DFT results

[r2SCAN] phosphorus substituting for silicon with added hydrogen close to the interface between Si3N4 and Si(001), 1.2 Å into the Si from interface 1 (remark: one site in one model; not checked against measurements): dissociation energy for release of a free H atom, defect charge q = +1 in both initial and final states = 1.69 eV, dissociation energy for release of a free H atom, defect charge q = 0 in both initial and final states = 3.09 eV, H binding energy with respect to the isolated atom, Fermi energy at the valence-band edge of Si (positive if binding is favourable) = 1.94 eV, binding energy relative to an isolated H atom with the Fermi level at Si midgap (positive = bound) = 2.31 eV, energy gained on binding a free hydrogen atom when the Fermi level lies at the conduction band minimum of silicon = 2.69 eV
[r2SCAN] HfZrO4 in Pc, Ti on Hf's site next to Y on Zr's site, polar orthorhombic phase, Hf and Zr in alternate (001) planes, charge -1, atom: Y with 8 O at 2.18 to 3.04 Å, part of the defect: QTAIM atomic charge of Y in the ground state = 2.24 e
[r2SCAN molecular dynamics] reconstructed bare β-Si3N4(0001), one impact of a neutral 50 eV Ar atom, incident at 30° from the normal, on a line that passes 0.99 Å from N 1.7 Å below the top and 1.98 Å from Si 1.9 Å below the top, slab at 0 K, depths below the host's highest atom, negative above it (remark: one trajectory, not a mean): potential energy gain after 257.7 fs = 15.46 eV, potential energy gain after 422.7 fs = 6.06 eV
[HSE06 (partly with r2SCAN force constants) + T-matrix and Boltzmann transport] diamond cubic Si in Fd-3m, interstitial B, charge -1, no free-carrier scattering, 1e20 defects/cm³ (remark: the same calculation in r2SCAN missed its lab check on dopants that give free carriers; rough, as its electronic state depends on the k-points): lattice thermal conductivity suppression (1 − κL/κL,0) at 300 K = 54 %, increase in thermal resistivity at 300 K = 6.8 m K/kW